CrO$_{6}$Sc$_{3}$ (R$\bar{3}$, rhombohedral)
functional: vdW-DF2
magnetic moment: 0.30 μB/atom